DFT results

Compound & Case & Functional & Remark & Reaction energy for chemisorption from the gas, with reaction at the surface (negative = exothermic) [eV] \\
\hline
XeF2 adsorbed on fluorinated wurtzite ZnO(10-10), with 11.9 F per nm² & coverage 0.75 per nm², reacted: split into XeF (on O) and F (on Zn), 1 Xe-F bond opened & HSE06-D3//r²SCAN+rVV10 & not checked against measurements; the surface is metastable, as it has a lower form; other products may be lower & -0.99 \\
HCOOH adsorbed on amorphous SiO2 with 2.1 OSiMe3 and 2.1 OH per nm² & coverage 0.69 per nm², reacted: C2H5O2 (with CH3 from the surface, on Si) & ωB97M-V//r²SCAN+rVV10 & not checked against measurements; one small patch, and a learned potential made the glass; the surface is metastable, as it has a lower form; other products may be lower & -1.34 \\
ClF3 adsorbed on bare rutile SnO2(110) & coverage 0.78 per nm², reacted: split into FCl (on O) and 2 × F (on Sn), 2 Cl-F bonds opened & HSE06-D3//r²SCAN+rVV10 & not checked against measurements; depends on the slab's thickness; other products may be lower & -4.23 \\
EtSH adsorbed on bare monoclinic HfO2(001) & coverage 0.95 per nm², reacted: split into C2H5S (on Hf) and H (on O), 1 S-H bond opened & HSE06-D3//r²SCAN+rVV10 & not checked against measurements; the surface is metastable, as it has a lower form; other products may be lower & -2.14 \\